First-principles data

* oxidative attack of aqueous ClO⁻ on the Ge–Si bond of the GeH(OH)2–SiH3 cluster model of SiGe, 3 further explicit waters, etchant at 1 mol/L, multistep oxidation: PBE0-D3(BJ)/SMD//B3LYP-D4 (remark: this method missed its lab check; only the oxidant's O transfer was searched, and its Cl transfer may be much faster; ωB97M-V's barriers for Ge and SiGe are far above those from measured etch rates) Gibbs energy of activation at 25 °C taken as the largest increase from the reactants or any preceding minimum 38.5 kJ mol⁻¹, log10 of the Eyring rate constant per bond (s⁻¹) at 25 °C and 1 M etchant 6.0
* H-terminated diamond(100)-(2×1) with one H per dimer atom, etch step (*C)2(*CH)CH + H(g) → (*C)(*CH)CH2 + *C• (H• breaking the C-C back bond), 1.01 nm² cell: HSE06-D3(BJ)//r2SCAN+rVV10 (remark: this method missed its lab check on barriers; semilocal DFT tends to lower or remove radicals' barriers) activation energy from the adsorbed state 1.69 eV, E_TS − E_separated reactants 1.69 eV, transition-state energy relative to the final state, E_TS − E_FS 1.00 eV, highest overall barrier between any state and a later state on the energy profile 1.69 eV
* solid Cd(diglyme)(hfac)2, molecular crystal, space group P-1, 4 formula units per primitive cell: rev-vdW-DF2 mean Cd–O bond distance 2.374 Å, shortest intermolecular oxygen–hydrogen contact distance 2.37 Å, shortest intermolecular fluorine–hydrogen contact distance 2.36 Å, shortest intermolecular carbon–hydrogen contact distance 2.71 Å, shortest intermolecular cadmium–carbon contact distance 3.97 Å
* zinc-blende ZnS, N at the S position, net spin 1 μB at charge +2 and 0 μB at charge +1: HSE06 + one-dimensional multiphonon theory (remark: it has rearranged away from the named sites; such values missed their lab check badly, and real capture can be far faster) direct multiphonon-emission cross section for valence-band hole capture at room temperature, q = +1 2.7e-21 cm², direct multiphonon-emission cross section for valence-band hole capture at 450 K, q = +1 9.2e-20 cm², C_p (300 K, direct multiphonon capture, defect charge q = +1 before capture) 3.1e-14 cm³/s, activation energy of the hole capture cross section near 300 K for charge state +1 0.27 eV
* orthorhombic HfO2 (space group Pca2_1), In at the Hf position, net spin 1 μB at charge -2 and 0 μB at charge -3: HSE06 hybrid DFT (remark: one charge is never the lowest (negative U); the same atoms are lower as another defect; such energies were too low in their lab check) E_abs for electron photoemission to the conduction band from q = -3 (vertical) 2.34 eV, E_em for hole capture at q = -3 (vertical, if radiative) 3.75 eV
* 4H-SiC (space group P6_3mc), Mg-B pair (Mg_Si–B_C), in its lowest form at each charge: HSE06 hybrid DFT (remark: its two charges lie on unlike sites or axes; not checked against measurements) CTL (-1/-2) referenced to the valence band edge, cell volume changed hydrostatically by -1.5% 1.981 eV, CTL (-1/-2) referenced to the valence band edge, cell volume changed hydrostatically by +1.5% 1.937 eV, CTL (-1/-2) referenced to the valence band edge, -2% in-plane biaxial strain on (001) 2.269 eV, CTL (-1/-2) referenced to the valence band edge, +2% in-plane biaxial strain on (001) 1.559 eV, (-1/-2) charge transition level above the VBM at -1% strain under uniaxial stress along [100], most favorable defect orientation 2.009 eV, (-1/-2) charge transition level above the VBM at +1% strain under uniaxial stress along [100], most favorable defect orientation 1.927 eV
* a-In-Ga-O (cation ratio In:Ga = 2:1), O atom (bonded to 4 In; 3.28 Å from the defect) at an O vacancy with one H 4.3 Å away (charge -1; as H on metal; the missing O was bonded to 2 In and 1 Ga; the metals nearest to the vacant site are In at 1.8 Å, In at 2.0 Å, In at 2.2 Å, In at 2.3 Å and In at 3.8 Å): LAK on r2SCAN geometries (remark: such values missed their lab check; a learned potential made the glass; it may ionize in a larger cell; metals trap two of the electrons, and in HSE06 such forms are almost never as stable as charge +1; the sign means little, as η is near 1) ¹⁷O QCC (C_Q) 2.61 MHz
* CH3OH on the Rh(111) surface at a hexafluoroacetylacetonate precoverage of 1.3 nm⁻², 1.57 nm² cell, hfac: hexafluoroacetylacetonate: RPBE//rev-vdW-DF2 (remark: the same calculation in rev-vdW-DF2 missed its lab check on clean surfaces) energy of adsorption (negative = exothermic) -0.35 eV
* ZB GaAs, Li-Zn pair (Li_i–Zn_Ga), in its lowest form at each charge: r2SCAN meta-GGA Ω_rel at q = 0 6.8 Å³, min. slope of formation energy vs. (001) biaxial tensile strain across orientational variants of the defect, charge 0 -37 meV/%, largest (most positive or least negative) strain derivative of the formation energy among defect orientations, (001) biaxial tension, q = 0 -34 meV/%, rate of change of the formation energy with uniaxial-stress tensile strain along [110], q = 0, lowest value over orientations -20 meV/%, strain derivative of the defect formation energy for uniaxial stress along [110] (tensile strain positive), charge state 0, maximum over defect orientations -17 meV/%
* alpha-Al2O3, Mg-C pair (Mg_Al–C_Al), charge +2, spin 1, about C1 symmetry, nucleus: Mg with 6 O at 1.94 to 2.25 Å, part of the defect, 1.97 Å from the atom with the most spin: r2SCAN on HSE06 geometries (remark: the isotropic part lacks core polarization) A_iso(²⁵Mg) 1.23 MHz, axial component b of the ²⁵Mg hyperfine tensor (A_∥ = A_iso + 2b) -0.15 MHz
* orthorhombic antipolar HfO2 (space group No. 61, Pbca) containing lanthanum on 6.25% and phosphorus on 6.25% of its cation sites, stress-free, one quasi-random Hf28La2P2O64 cell: r2SCAN meta-GGA (remark: not checked against measurements) min(a_pc, b_pc, c_pc) 5.105 Å, length of the middle pseudocubic axis 5.122 Å, long-axis lattice parameter of the pseudocubic cell 5.258 Å
* the aqueous equilibrium [Hg(NO3)(H2O)5]⁺ + NO3⁻ ⇌ [Hg(NO3)2(H2O)4] + H2O, ligand, in any protonation state: nitrate: ωB97M-V/SMD//B3LYP-D4 with 12 explicit outer waters plus a DLPNO-CCSD(T) correction found without them (remark: the same calculation in ωB97M-V/SMD missed its lab check; the method's mean absolute error on like measurements is 2.3 log units) log10 of the complex formation constant at 25 °C -1.6